Simulation summary

hexagonal BaGeO<sub>6</sub>Te (P-6c2, no. 188), n-type conduction | HSE06+SOC | thermopower at 300 K for a doping level of 1e+18 cm⁻³ -400 uV/K | thermopower at 300 K for a doping level of 1e+19 cm⁻³ -209 uV/K | thermopower at 300 K for a doping level of 1e+20 cm⁻³ -72 uV/K
triclinic Br<sub>2</sub>NbSe<sub>2</sub> (P-1, no. 2) | r2SCAN+SOC (remark: The undoped crystal's own electrons and holes change the coefficient by 10 μV/K or more up to 10¹⁸ per cm³ at 900 K, and the second set's often at heavier doping and lower temperature too. Those values hang on the gap, and on giving electrons and holes the same relaxation time. r2SCAN usually makes a gap too narrow. HSE06 gives these bands a gap of 1.84 eV) | n<sub>i</sub>(600 K) 4.6e+15 cm⁻³ | n<sub>i</sub>(900 K) 3.9e+17 cm⁻³
hexagonal AgCaSb (P6<sub>3</sub>mc, no. 186) | DFT-r2SCAN (remark: signs depend on the cell's orientation) | frequency-doubling coefficient d<sub>33</sub> -117 pm/V | frequency-doubling coefficient d<sub>31</sub> 66.0 pm/V
hexagonal BeS (P6<sub>3</sub>mc, no. 186) | DFT-r2SCAN | maximum e<sub>33</sub> over all directions 0.28 C/m2 | maximum longitudinal piezoelectric strain coefficient 1.6 pC/N | largest shear piezoelectric strain coefficient 2.3 pC/N | hydrostatic piezoelectric strain coefficient (magnitude) 0.0 pC/N | longitudinal g<sub>max</sub> 24.5 mV m/N | highest electromechanical coupling constant K² (thickness mode) 0.6 %